First-principles data

At the r2SCAN+rVV10 level, B2 Ca1 H16 N4 (No. 12) shows an electron DOS effective mass of 1.1 m0, a N_C (300 K) of 2.9e+19 cm⁻³, a gap to the next-higher conduction band of 0.23 eV, a hole effective mass of 3.1 m0, a m_h* (DOS) of 5.8 m0 and a 300 K effective density of valence-band states N_V of 3.5e+20 cm⁻³.

According to r2SCAN+rVV10, BaBiS2F (P4/nmm) has an electron DOS effective mass of 1.3 m0, a N_C (300 K) of 3.8e+19 cm⁻³, a gap to the next-higher conduction band of 0.00 eV, a hole effective mass of 0.50 m0, a m_h* (DOS) of 2.1 m0 and a 300 K effective density of valence-band states N_V of 7.5e+19 cm⁻³.

According to r²SCAN, Au2 Ba2 H6 Hg1 (No. 12) has an electron DOS effective mass of 1.1 m0, a N_C (300 K) of 2.8e+19 cm⁻³, a gap to the next-higher conduction band of 1.00 eV, a hole effective mass of 0.68 m0, a m_h* (DOS) of 2.1 m0 and a 300 K effective density of valence-band states N_V of 7.7e+19 cm⁻³.

At the r²SCAN level, BiAlO3 (R3m) shows an electron DOS effective mass of 0.70 m0, a N_C (300 K) of 1.5e+19 cm⁻³, a gap to the next-higher conduction band of 2.99 eV, a hole effective mass of 1.6 m0, a m_h* (DOS) of 1.5 m0 and a 300 K effective density of valence-band states N_V of 4.8e+19 cm⁻³.

At the r²SCAN level, Mg2 O7 Ta2 (No. 2) shows an electron DOS effective mass of 2.0 m0, a N_C (300 K) of 7.3e+19 cm⁻³, a gap to the next-higher conduction band of 0.72 eV, a hole effective mass of 3.2 m0, a m_h* (DOS) of 5.4 m0 and a 300 K effective density of valence-band states N_V of 3.1e+20 cm⁻³.

At the r2SCAN+rVV10 level, LaBrCl2 (P21/m) shows an electron DOS effective mass of 30 m0, a N_C (300 K) of 4e+21 cm⁻³, a gap to the next-higher conduction band of 0.00 eV, a hole effective mass of 2.3 m0, a m_h* (DOS) of 2.9 m0 and a 300 K effective density of valence-band states N_V of 1.2e+20 cm⁻³.

At the r²SCAN level, B6 Cl1 Na3 O10 (No. 19) shows an electron DOS effective mass of 0.59 m0, a N_C (300 K) of 1.1e+19 cm⁻³, a gap to the next-higher conduction band of 0.63 eV, a hole effective mass of 43 m0, a m_h* (DOS) of 24 m0 and a 300 K effective density of valence-band states N_V of 2.9e+21 cm⁻³.

At the r2SCAN+U+rVV10 level, F2 H6 Mn1 N2 (No. 12) shows an electron DOS effective mass of 0.51 m0, a N_C (300 K) of 9.2e+18 cm⁻³, an energy of the next same-spin conduction band above the lowest conduction band of 1.29 eV, a hole effective mass of 3.5 m0, a m_h* (DOS) of 6.5 m0 and a 300 K effective density of valence-band states N_V of 4.2e+20 cm⁻³.

At the r2SCAN+rVV10 level, C12H8CuN10 (P21/c) shows an electron DOS effective mass of 15 m0, a N_C (300 K) of 1.5e+21 cm⁻³, an energy of the next same-spin conduction band above the lowest conduction band of 0.00 eV, an energy separation to the opposite-spin conduction band minimum of 1.06 eV, a m_h* (DOS) of 13 m0 and a 300 K effective density of valence-band states N_V of 1.2e+21 cm⁻³.

According to r²SCAN, B1 Li1 O8 S2 (No. 7) has an electron DOS effective mass of 0.67 m0, a N_C (300 K) of 1.4e+19 cm⁻³, a gap to the next-higher conduction band of 1.13 eV, a m_h* (DOS) of 26 m0, a 300 K effective density of valence-band states N_V of 3.2e+21 cm⁻³ and a ΔE(VB1–VB2) of 0.00 eV.

At the r²SCAN level, As4 Cs6 O28 U5 (No. 2) shows an electron DOS effective mass of 24 m0, a N_C (300 K) of 3e+21 cm⁻³, a gap to the next-higher conduction band of 0.00 eV, a hole effective mass of 49 m0, a m_h* (DOS) of 11 m0 and a 300 K effective density of valence-band states N_V of 8.8e+20 cm⁻³.

According to r2SCAN+rVV10, ordered Rb0.5Na0.5At (No. 166) has an electron DOS effective mass of 0.24 m0, a N_C (300 K) of 3e+18 cm⁻³, a gap to the next-higher conduction band of 1.72 eV, a hole effective mass of 2.3 m0, a m_h* (DOS) of 4.2 m0 and a 300 K effective density of valence-band states N_V of 2.1e+20 cm⁻³.

According to r2SCAN+U, F8 Mg2 Sr1 V1 (No. 65) has an electron DOS effective mass of 0.35 m0, a N_C (300 K) of 5.1e+18 cm⁻³, an energy of the next same-spin conduction band above the lowest conduction band of 1.05 eV, an energy separation to the opposite-spin conduction band minimum of 0.17 eV, a m_h* (DOS) of 31 m0 and a 300 K effective density of valence-band states N_V of 4.4e+21 cm⁻³.

At the r2SCAN+U level, B5 Co1 La1 O10 (No. 14) shows an electron DOS effective mass of 24 m0, a N_C (300 K) of 2.9e+21 cm⁻³, an energy of the next same-spin conduction band above the lowest conduction band of 0.00 eV, an energy separation to the opposite-spin conduction band minimum of 1.11 eV, a hole effective mass of 26 m0 and a m_h* (DOS) of 12 m0.

At the r2SCAN+rVV10 level, (C3H5ON2)(NO3) (Cc) shows an electron DOS effective mass of 14 m0, a N_C (300 K) of 1.3e+21 cm⁻³, a gap to the next-higher conduction band of 0.00 eV, a hole effective mass of 6.7 m0, a m_h* (DOS) of 12 m0 and a 300 K effective density of valence-band states N_V of 1.1e+21 cm⁻³.

According to r2SCAN+U+rVV10, Cl6 Na2 Pb1 V1 (No. 146) has an electron DOS effective mass of 1.8 m0, a N_C (300 K) of 6.2e+19 cm⁻³, an energy of the next same-spin conduction band above the lowest conduction band of 0.18 eV, an energy separation to the opposite-spin conduction band minimum of 0.36 eV, a hole effective mass of 7.4 m0 and a m_h* (DOS) of 7.8 m0.

At the r²SCAN level, barium zinc fluoride (No. 36) shows an electron DOS effective mass of 0.53 m0, a N_C (300 K) of 9.7e+18 cm⁻³, a gap to the next-higher conduction band of 2.12 eV, a hole effective mass of 4.6 m0, a m_h* (DOS) of 15 m0 and a 300 K effective density of valence-band states N_V of 1.4e+21 cm⁻³.

At the r2SCAN+U level, alpha-cobalt(II) metavanadate (No. 12) shows an electron DOS effective mass of 12 m0, a N_C (300 K) of 1.1e+21 cm⁻³, an energy of the next same-spin conduction band above the lowest conduction band of 0.00 eV, a hole effective mass of 14 m0, a m_h* (DOS) of 15 m0 and a 300 K effective density of valence-band states N_V of 1.5e+21 cm⁻³.

According to r2SCAN+rVV10, Ag3 Cl7 Zr1 (No. 8) has an electron DOS effective mass of 3.2 m0, a N_C (300 K) of 1.5e+20 cm⁻³, a gap to the next-higher conduction band of 0.14 eV, a hole effective mass of 3.7 m0, a m_h* (DOS) of 5.8 m0 and a 300 K effective density of valence-band states N_V of 3.5e+20 cm⁻³.

According to r2SCAN+rVV10, FrK2TaTe4 (I-42m) has an electron DOS effective mass of 0.89 m0, a N_C (300 K) of 2.1e+19 cm⁻³, a gap to the next-higher conduction band of 0.01 eV, a hole effective mass of 0.88 m0, a m_h* (DOS) of 0.81 m0 and a 300 K effective density of valence-band states N_V of 1.8e+19 cm⁻³.

At the r²SCAN level, La3Ga5O12 (Ia-3d) shows an electron DOS effective mass of 0.35 m0, a N_C (300 K) of 5.2e+18 cm⁻³, a gap to the next-higher conduction band of 0.89 eV, a hole effective mass of 4.2 m0, a m_h* (DOS) of 3.4 m0 and a 300 K effective density of valence-band states N_V of 1.6e+20 cm⁻³.

According to r2SCAN+rVV10, Br6 K1 Li1 Os1 (No. 163) has an electron DOS effective mass of 7.0 m0, a N_C (300 K) of 4.7e+20 cm⁻³, an energy of the next same-spin conduction band above the lowest conduction band of 0.00 eV, an energy separation to the opposite-spin conduction band minimum of 1.69 eV, a hole effective mass of 7.0 m0 and a m_h* (DOS) of 7.1 m0.

According to r2SCAN+rVV10, Ba2ZnBiSb (Cmc21) has an electron DOS effective mass of 0.14 m0, a N_C (300 K) of 1.3e+18 cm⁻³, a gap to the next-higher conduction band of 0.77 eV, a hole effective mass of 0.30 m0, a m_h* (DOS) of 0.36 m0 and a 300 K effective density of valence-band states N_V of 5.3e+18 cm⁻³.

According to r2SCAN+rVV10, C7H16N2O4 (No. 4) has an electron DOS effective mass of 4.4 m0, a N_C (300 K) of 2.3e+20 cm⁻³, a gap to the next-higher conduction band of 0.32 eV, a hole effective mass of 4.4 m0, a m_h* (DOS) of 9.1 m0 and a 300 K effective density of valence-band states N_V of 6.8e+20 cm⁻³.